Simulation summary

Q: What does DFT-r2SCAN give for LaOs4Si4Y (P4/nmm)?
A: The formation energy is -0.77 eV per atom.

Task: estimate the DFT-r2SCAN result for CLiY2 (P-3m1).
Answer: formation energy -0.27 eV per atom

Task: estimate the DFT-r2SCAN result for Li3O4Ta (I-42m).
Answer: formation energy -2.65 eV per atom

Q: What does DFT-PBE give for Gd6O7Se2 (P-3m1)?
A: The formation energy is -3.17 eV per atom.

Task: estimate the r²SCAN+U+rVV10 result for AgBr4Fe (P-42c).
Answer: formation energy -0.53 eV per atom

Q: What does r²SCAN+rVV10 give for rutile-type F2V?
A: The formation energy is -3.06 eV per atom.

Q: What does DFT-r2SCAN give for AgCuMn2PbTe4 (Cmc21)?
A: The formation energy is -0.32 eV per atom.

Task: estimate the r²SCAN+D3 result for Sr (Fm-3m) (nonmagnetic calculation).
Answer: formation energy 0.01 eV per atom

Q: What does r²SCAN+rVV10 give for Tl2CaThTe4 (I-42m)?
A: The formation energy is -0.96 eV per atom.

Q: What does DFT-r2SCAN give for As12Fe4Th (Im-3)?
A: The formation energy is -0.34 eV per atom.

Q: What does r²SCAN+rVV10 give for HgSe4TiTl2 (I-42m)?
A: The formation energy is -0.71 eV per atom.

Task: estimate the DFT-r2SCAN result for CuScSi (P63/mmc).
Answer: formation energy -0.66 eV per atom

Task: estimate the r²SCAN+rVV10 result for Ba2Ga6Se11 (P1).
Answer: formation energy -1.09 eV per atom

Task: estimate the DFT-r2SCAN result for CdHg2S3 (C2).
Answer: formation energy -0.41 eV per atom

Task: estimate the r²SCAN+rVV10 result for LiMg3S2Br3 (P3m1).
Answer: formation energy -1.65 eV per atom

Q: What does r²SCAN+U give for Ruddlesden-Popper FeO4Sr2?
A: The formation energy is -2.52 eV per atom.

Task: estimate the DFT-r2SCAN result for CdCu2La2 (P4/mbm).
Answer: formation energy -0.25 eV per atom

Task: estimate the DFT-r2SCAN result for Li2CoOSe (Pmc21).
Answer: formation energy -1.31 eV per atom

Task: estimate the DFT-PBE result for Ni2PSe (P-6m2).
Answer: formation energy -0.29 eV per atom

Task: estimate the DFT-r2SCAN result for K3LaO6 (P63/mmc) (nonmagnetic calculation).
Answer: formation energy -1.52 eV per atom

Q: What does r²SCAN+rVV10 give for OPScZn (R-3m)?
A: The formation energy is -1.94 eV per atom.

Task: estimate the DFT-PBEsol result for tetragonal KN3 (I4/mcm).
Answer: formation energy -0.21 eV per atom
In experiments on it, the formation enthalpy is -0.33 kcal/mol.

Task: estimate the DFT-PBE result for CsF4Mn (P4/mbm).
Answer: formation energy -2.65 eV per atom

Q: What does DFT-r2SCAN give for ScPdCuAu (P4/nmm)?
A: The formation energy is -0.60 eV per atom.

Q: What does r²SCAN+D4 give for P2S6Zr (P42/m)?
A: The formation energy is -0.80 eV per atom.

Q: What does DFT-PBEsol give for RhTe2 (Pa-3)?
A: The formation energy is -0.44 eV per atom.

Q: What does DFT-r2SCAN give for AlPt4Si (P21/m)?
A: The formation energy is -0.76 eV per atom.

Task: estimate the r²SCAN+rVV10 result for Br2F4PbSn2 (C2/m).
Answer: formation energy -1.97 eV per atom

Q: What does DFT-r2SCAN give for Ag2CuRb3Sb2 (C2/m)?
A: The formation energy is -0.37 eV per atom.

Q: What does DFT-HSE06 give for Mg4P2Te (I-4m2)?
A: The formation energy is -0.78 eV per atom.

Q: What does DFT-PBE give for AlCu2Pt (F-43m)?
A: The formation energy is -0.45 eV per atom.

Q: What does r²SCAN+rVV10 give for BCl3 (P63/m)?
A: The formation energy is -1.17 eV per atom.